Fe substituting for Mo in WMoS2Se2 [P-6m2] (25% Fe) was studied in LDA, where its computed energy gap between occupied and unoccupied states equals 0.000 eV.
Within PBE, antimony replacing germanium (SbGe) (site 3 of 8) in Ge₂Si [P3m1, #156] (dopant: Sb, 4.17%) is found to have a computed energy gap between occupied and unoccupied states of 0.000 eV.